Computed values

r²SCAN on HSE06 geometries predicts that a F-on-O substitution adjacent to H at an interstitial site (F<sub>O</sub>–H<sub>i</sub>) in m-ZrO<sub>2</sub> (charge +1, spin 1/2, on the O site with 3 Zr at a mean 2.09 Å, about C1 symmetry, nucleus: Zr with 7 O at 2.08 to 2.25 Å, 3.25 Å from the atom with the most spin) (remark: not checked against measurements; this charge is never the stable one) has a C<sub>Q</sub>(⁹¹Zr) of -14.9 MHz.